Calculated properties

Within GGA-PBEsol, a (11-20)-oriented surface of ZrCuSn (P6_3mc, no. 186) (6.6 Å thick film) is found to have a work function Φ of 4.29 eV.

Bi substituting for S (site 2 of 3) in Hg2Zn4S3Se3 (P1) (1 in 6) was studied in r2SCAN+SOC (remark: doubtful: it includes the strain energy of another functional's geometry), where its ΔE_sub equals 2.57 eV.

VGe2 (vanadium digermanide) (P6_222, no. 180) was studied in r2SCAN+rVV10, where its near-Fermi-level density of states (DOS, window half-width ≈ 0.4 eV) equals 0.489 states/eV per atom.

Sc6GeAs2Te3 (P-1, no. 2) was studied in HISS, where its near-Fermi-level density of states (DOS, window half-width ≈ 0.4 eV) equals 0.300 states/eV per atom.

A neutral Y vacancy (site 1 of 2) in LaY3Te4 (Cmmm) (48-atom cell) was studied in r²SCAN, where its average nearest-neighbor outward relaxation at the defect site equals -0.074 angstrom and its maximum host-atom displacement equals 0.080 angstrom.

Sc2AsSe (P6_3/mmc, no. 194) was studied in HSE, where its near-Fermi-level density of states (DOS, window half-width ≈ 0.4 eV) equals 0.356 states/eV per atom.

SrAuP (I-4m2, no. 119) was studied in MACE-MPA-0 (machine-learned potential), where its softest optical mode frequency at q = 0 (negative if unstable) equals 50.19 cm-1.

Within r²SCAN, NbTi2SiC4 (Pm, no. 6) (remark: doubtful: the cells may differ in a second way, such as a distortion that only some of them made, so their differences needn't come from the stated change) is found to have a near-Fermi-level density of states (DOS, window half-width ≈ 0.4 eV) of 0.361 states/eV per atom.

Co2Ni2InSb (P-6m2, no. 187) was studied in r²SCAN (remark: not the ground state; doubtful), where its mean atomic volume equals 13.9 A^3/atom.

A (11-20)-oriented surface of LaIrZn (P-6m2, no. 187) (4.3 Å thick film) was studied in HSEsol (remark: doubtful), where its near-Fermi-level density of states (DOS, window half-width ≈ 0.2 eV) equals 0.279 states/eV per atom.

Within PBE0@PBE, a (001)-oriented surface of Ba2HfO4 (I4/mmm, no. 139) (6.7 Å thick film) is found to have a theoretical bandgap energy of 4.61 eV.

Within GGA-PBEsol, ordered LaZnAl0.75In0.25 (Pm, no. 6) is found to have a bulk modulus K of 59 GPa.

Mg2C3 (magnesium sesquicarbide) (Pnnm, no. 58) was studied in PET-MAD-S 1.6 (machine-learned potential), where its mean atomic volume equals 12.6 A^3/atom.

Within r²SCAN, Hf4GePN2 (P-6m2, no. 187) is found to have a near-Fermi-level density of states (DOS, window half-width ≈ 0.2 eV) of 0.254 states/eV per atom.

Within HISS, a (10-11)-oriented surface of Tl2CrF6 (P-3m1, no. 164) (10.4 Å thick film) is found to have an ionization potential (IP) of 8.95 eV.

ZrWN2 (P-6) was studied in LDA (remark: doubtful: it includes the strain energy of another functional's geometry), where its formation energy equals -1.60 eV/atom.